- LiNCO [R-3]: HSE06 volume 13.4 Å³/atom
- Ni2Pt2PdMn [P2/m]: r2SCAN net magnetic moment 0.00 μB/atom